PBEsol run on Pb2HfNbO6 (space group Pmm2) finished: density = 9.464 g/cm³, mean distance to the nearest neighbour = 2.122 Å, lattice constant a = 4.087 Å, lattice constant b = 8.193 Å, lattice constant c = 4.096 Å, mean distance from the Nb site to its 5 nearest neighbours = 2.024 Å
PBE+D3(BJ) run on NbSn3Te8 (space group P-6m2) finished: density = 7.030 g/cm³, mean distance to the nearest neighbour = 2.973 Å, lattice constant a = 3.954 Å, lattice constant c = 25.65 Å, mean distance from the Te site to its 3 nearest neighbours = 2.986 Å
r²SCAN run on YAl5N6 (space group P-3m1) finished: density = 4.613 g/cm³, mean distance to the nearest neighbour = 2.077 Å, lattice constant a = 2.964 Å, lattice constant c = 14.57 Å, mean distance from the Al site to its 6 nearest neighbours = 2.062 Å
PBE run on InGaSe2 (space group I222) finished: density = 5.352 g/cm³, mean distance to the nearest neighbour = 2.701 Å, lattice constant a = 6.607 Å, lattice constant b = 7.978 Å, lattice constant c = 8.063 Å, mean distance from the Se site to its 2 nearest neighbours = 2.554 Å
PBEsol run on zinc-blende SiGe, (001) in-plane biaxial strain of +0.5% finished: density = 3.915 g/cm³, mean distance to the nearest neighbour = 2.403 Å, shortest distance from Ge to its first shell of neighbours = 2.403 Å, longest distance from Ge to its first shell of neighbours = 2.403 Å, strain normal to the (001) plane = -0.380 %
LDA run on MnNi3 (space group Pm-3m), (110) in-plane biaxial strain of -1.6% finished: density = 9.473 g/cm³, mean distance to the nearest neighbour = 2.405 Å, shortest distance from Ni to its first shell of neighbours = 2.405 Å, longest distance from Ni to its first shell of neighbours = 2.476 Å, strain normal to the (110) plane = 1.294 %
PBEsol run on NbPt3 (space group Pm-3m) finished: density = 18.28 g/cm³, mean distance to the nearest neighbour = 2.793 Å, lattice constant a = 3.949 Å, mean distance from the Nb site to its 12 nearest neighbours = 2.793 Å
PBEsol run on CdVO2Se (space group P4/mmm) finished: density = 6.273 g/cm³, mean distance to the nearest neighbour = 2.168 Å, lattice constant a = 3.727 Å, lattice constant c = 5.228 Å, mean distance from the V site to its 4 nearest neighbours = 1.864 Å
r²SCAN run on Hf2MoCN2 (space group P-3m1) finished: density = 12.05 g/cm³, mean distance to the nearest neighbour = 2.234 Å, lattice constant a = 3.196 Å, lattice constant c = 7.681 Å, mean distance from the Mo site to its 6 nearest neighbours = 2.234 Å
PBEsol run on Ge2AlTaO6 (space group Fm-3m) finished: density = 6.653 g/cm³, mean distance to the nearest neighbour = 2.043 Å, lattice constant a = 7.654 Å, mean distance from the Ge site to its 12 nearest neighbours = 2.707 Å
rev-vdW-DF2 run on NbPtSe2Te2 (space group P2/m) finished: density = 7.698 g/cm³, mean distance to the nearest neighbour = 2.641 Å, lattice constant a = 6.087 Å, lattice constant b = 3.714 Å, lattice constant c = 6.704 Å, β of the conventional cell = 93.74 °
PBE+D3(BJ) run on Re2Se3Te (space group Pmn2_1) finished: density = 10.16 g/cm³, mean distance to the nearest neighbour = 2.554 Å, lattice constant a = 3.257 Å, lattice constant b = 13.13 Å, lattice constant c = 5.633 Å, mean distance from the Re site to its 6 nearest neighbours = 2.579 Å
PBE run on Ru3Nb2N5 (space group R-3m) finished: density = 9.095 g/cm³, mean distance to the nearest neighbour = 2.161 Å, lattice constant a = 3.219 Å, lattice constant c = 34.13 Å, mean distance from the Ru site to its 6 nearest neighbours = 2.161 Å
r²SCAN run on Pb4SeTe3 (space group P4/mmm) finished: density = 7.973 g/cm³, mean distance to the nearest neighbour = 3.180 Å, lattice constant a = 4.562 Å, lattice constant c = 12.91 Å, mean distance from the Pb site to its 6 nearest neighbours = 3.227 Å
PBE run on KAgF3 (space group I4/mcm) finished: density = 4.013 g/cm³, mean distance to the nearest neighbour = 2.357 Å, lattice constant a = 6.207 Å, lattice constant c = 8.763 Å, mean distance from the K site to its 12 nearest neighbours = 3.102 Å
PBE run on Cu3F2Br4 (space group I4/mmm) finished: density = 4.319 g/cm³, mean distance to the nearest neighbour = 2.196 Å, lattice constant a = 7.376 Å, mean distance from the Cu site to its first shell of neighbours = 2.170 Å